Calculated properties

1. Pt2Zn2Ga [P-3m1]: DFT (r2SCAN) gallium 4p occupation number per atom 2.4, band center ε_4p − EF of occupied Ga states -4.34 eV
2. rhombohedral Ag₂Ga₄Al [R3̄m, rhombohedral]: DFT (r2SCAN) silver 4d occupation number per atom 9.8, band center ε_4d − EF of occupied Ag states -5.49 eV, gallium 4s occupation number per atom 1.2, band center ε_4s − EF of occupied Ga states -5.87 eV, gallium 4p occupation number per atom 2.1, band center ε_4p − EF of occupied Ga states -4.22 eV
3. trigonal AgSb₄Te₇ [P3̄m1, trigonal]: r²SCAN+rVV10 silver 4d occupation number per atom 9.8, band center ε_4d − EF of occupied Ag states -4.33 eV, antimony 5s occupation number per atom 1.9, band center ε_5s − EF of occupied Sb states -9.06 eV, antimony 5p occupation number per atom 2.8, tellurium 5s occupation number per atom 1.9
4. trigonal CsRb₃Os₂O₈ [P3̄m1, trigonal]: DFT (r2SCAN) cesium 5p occupation number per atom 5.9, centroid of the occupied Cs 5p PDOS (E_VBM = 0) -8.85 eV, rubidium 4p occupation number per atom 6.0, centroid of the occupied Rb 4p PDOS (E_VBM = 0) -11.65 eV, osmium 5d occupation number per atom 5.1, centroid of the occupied Os 5d PDOS (E_VBM = 0) -6.07 eV